Calculated properties

| Crystal | Case | Theory | Remark | Result |
|---|---|---|---|---|
| gaseous C3F8 | name: octafluoropropane | binary-encounter-Bethe (BEB) theory on G0W0 levels//ωB97X-D3(BJ) | this method missed its lab check | maximum total electron-impact ionization cross section 13.2 Å² |
| gaseous As(NMe2)2 | name: bis(dimethylamido)arsenic | binary-encounter-Bethe (BEB) theory on Hartree-Fock orbitals with an ωB97M-V threshold | this method missed its lab check | maximum total electron-impact ionization cross section 19.3 Å² |
| gaseous V(NEtMe)3 | name: tris(ethylmethylamido)vanadium | binary-encounter-Bethe (BEB) theory on G0W0 levels//ωB97X-D3(BJ) | not checked against measurements | maximum total electron-impact ionization cross section 40.5 Å²; peak position of the electron-impact ionization cross section 73 eV |
| gaseous GeMe3(NiPr2) | name: (diisopropylamino)trimethylgermane | binary-encounter-Bethe (BEB) theory on Hartree-Fock orbitals with an ωB97M-V threshold | this method missed its lab check | maximum total electron-impact ionization cross section 30.3 Å² |
| gaseous BF(NH2)2 | name: diaminofluoroborane | binary-encounter-Bethe (BEB) theory on G0W0 levels//ωB97X-D3(BJ) | this method missed its lab check | maximum total electron-impact ionization cross section 8.16 Å² |
| gaseous CFClI2 | name: chlorofluorodiiodomethane | binary-encounter-Bethe (BEB) theory on Hartree-Fock orbitals with an ωB97M-V threshold | this method missed its lab check | maximum total electron-impact ionization cross section 15.0 Å² |
| gaseous AsO2(OH) | name: hydroxodioxoarsenic | binary-encounter-Bethe (BEB) theory on G0W0 levels//ωB97X-D3(BJ) | this method missed its lab check | maximum total electron-impact ionization cross section 7.91 Å² |
| gaseous TeCl(NH2) | name: amidochlorotellurium | binary-encounter-Bethe (BEB) theory on G0W0 levels//ωB97X-D3(BJ) | this method missed its lab check | maximum total electron-impact ionization cross section 11.7 Å² |
| gaseous V(vinyl)4 | name: tetravinylvanadium | binary-encounter-Bethe (BEB) theory on G0W0 levels//ωB97X-D3(BJ) | not checked against measurements | maximum total electron-impact ionization cross section 26.4 Å²; peak position of the electron-impact ionization cross section 71 eV |
| gaseous AsO(OH) | name: hydroxooxoarsenic | binary-encounter-Bethe (BEB) theory on G0W0 levels//ωB97X-D3(BJ) | this method missed its lab check | maximum total electron-impact ionization cross section 6.95 Å² |
| gaseous Pd(PF3) | name: (trifluorophosphine)palladium | binary-encounter-Bethe (BEB) theory on G0W0 levels//ωB97X-D3(BJ) | not checked against measurements | maximum total electron-impact ionization cross section 13.2 Å²; peak position of the electron-impact ionization cross section 92 eV |
| gaseous Al(O2CH)3 | name: tris(formato)aluminium | binary-encounter-Bethe (BEB) theory on G0W0 levels//ωB97X-D3(BJ) | this method missed its lab check | maximum total electron-impact ionization cross section 16.8 Å² |
| gaseous Si(NMe2)4 | name: tetrakis(dimethylamino)silane | binary-encounter-Bethe (BEB) theory on G0W0 levels//ωB97X-D3(BJ) | this method missed its lab check | maximum total electron-impact ionization cross section 38.3 Å² |
| gaseous c-C4H8 | name: cyclobutane | binary-encounter-Bethe (BEB) theory on G0W0 levels//ωB97X-D3(BJ) | this method missed its lab check | maximum total electron-impact ionization cross section 11.3 Å² |
| gaseous GaMe2(OH) | name: hydroxodimethylgallium | binary-encounter-Bethe (BEB) theory on Hartree-Fock orbitals with an ωB97M-V threshold | this method missed its lab check | maximum total electron-impact ionization cross section 10.4 Å² |
| gaseous SbMe2(NEt2) | name: (diethylamido)dimethylantimony | binary-encounter-Bethe (BEB) theory on Hartree-Fock orbitals with an ωB97M-V threshold | this method missed its lab check | maximum total electron-impact ionization cross section 23.6 Å² |